First-principles data

1. Tl₃SrHgTa₃O₁₄ in R-3m: r²SCAN+rVV10 energy above competing phases 14 meV/atom
2. Ba7Sr6Hg(O2)14 in P-1: DFT (r2SCAN) energy above competing phases 48 meV/atom
3. Ti₉Be₄C₉ in R-3m: DFT (r2SCAN) energy above competing phases -14 meV/atom, cohesive energy 6.55 eV/atom, states at Fermi level 0.11 per eV per atom
4. Mg₂FeTi₃N₆ in C2/m: DFT (r2SCAN) energy above competing phases 21 meV/atom, states at Fermi level 0.13 per eV per atom
5. Mg₂₅SnSe₂₇ in I4mm: r²SCAN+rVV10 energy above competing phases 20 meV/atom
6. AuP₅O₁₃ in Cc: r²SCAN+rVV10 energy above competing phases 35 meV/atom
7. Cr₇IrTa₈O₃₂ in P1: r²SCAN+U energy above competing phases 33 meV/atom
8. MgCdSb4SiBr8 in Cm: r²SCAN+rVV10 (remark: with spin-orbit coupling) energy above competing phases 41 meV/atom
9. K2Pt8Zn in R-3m: DFT (r2SCAN) (remark: with spin-orbit coupling) energy above competing phases 79 meV/atom
10. ZrAl₂ in P6/mmm: DFT (r2SCAN) energy above competing phases 115 meV/atom, states at Fermi level 0.35 per eV per atom
11. AsP₆ in P2: vdW-DF3-opt2 energy above competing phases 39 meV/atom
12. CdZnIn₄Se₄S₄ in F-43m: r²SCAN+rVV10 energy above competing phases 10 meV/atom
13. NaSiBO₄ in Cc: DFT (r2SCAN) energy above competing phases 14 meV/atom
14. Pt8AlSnGe6 in Pm: DFT (r2SCAN) energy above competing phases 17 meV/atom
15. Zr₁₃Pd₁₁Cu₂Pb₁₃ in R3: DFT (r2SCAN) energy above competing phases 25 meV/atom, states at Fermi level 0.20 per eV per atom
16. TaNClF in C2/m: r²SCAN+rVV10 energy above competing phases 32 meV/atom
17. TaIr₂ in Pnma: DFT (r2SCAN) energy above competing phases 44 meV/atom, states at Fermi level 0.48 per eV per atom
18. CsAgHg2Si2Te6 in P-1: r²SCAN+rVV10 energy above competing phases 12 meV/atom
19. Al₉O₁₂(AsO₄) in P2₁: DFT (r2SCAN) energy above competing phases 29 meV/atom
20. Sc₁₀RuRhPd₆CuHg in P4mm: DFT (r2SCAN) energy above competing phases 36 meV/atom, cohesive energy 4.82 eV/atom, states at Fermi level 0.60 per eV per atom
21. CaAl2O4 in P21/m: hybrid DFT (HSE06) energy above competing phases 4 meV/atom
22. Lu₁₂Zr₁₁PO₄₁N in Cm: DFT (r2SCAN) energy above competing phases 146 meV/atom
23. Ni₃MnO₆ in R3: r²SCAN+U energy above competing phases 26 meV/atom
24. LuBiS₃ in C2/m: r²SCAN+rVV10 energy above competing phases 72 meV/atom
25. VMo in Pm-3m: DFT (r2SCAN) energy above competing phases -1 meV/atom, states at Fermi level 0.61 per eV per atom
26. hP12-WB₂ in P6₃/mmc: DFT (r2SCAN) (remark: with spin-orbit coupling) energy above competing phases 49 meV/atom
27. Bi₂O₃ in P23: DFT (r2SCAN) energy above competing phases 49 meV/atom
28. Li₃PtCu₅Sn₃ in Cmc2₁: DFT (r2SCAN) (remark: with spin-orbit coupling) energy above competing phases 42 meV/atom
29. Ca2AgSi3 in Fmmm: DFT (r2SCAN) energy above competing phases -78 meV/atom, states at Fermi level 0.13 per eV per atom
30. La3NTe3 in Cmce: r²SCAN+rVV10 energy above competing phases 2 meV/atom
31. Ca₂FeScO₆ in P2₁/c: r²SCAN+U energy above competing phases 25 meV/atom
32. Hf₂Zn₂N in P-1: DFT (r2SCAN) energy above competing phases 156 meV/atom, states at Fermi level 0.27 per eV per atom